According to PBEsol, ordered In₀.₆Al₀.₄P₀.₂As₀.₈(100) surface (No. 44) (4.1 Å film) has a conduction band minimum below the vacuum level of 3.71 eV.
According to HSE06, the (110) surface of La5Se4S (I4/mmm) (12.0 Å film) has a DOS within ~0.2 eV of E_F of 0.470 states/eV per atom.